DFT results

Cl6Fr2KTl [Fm-3m] was studied in r²SCAN+rVV10, where its max. NQR freq. (Cl) equals 12.1 MHz.

Within DFT-r2SCAN, InO6SbSr2 [Fm-3m] is found to have a max. NQR freq. (O) of 1.73 MHz.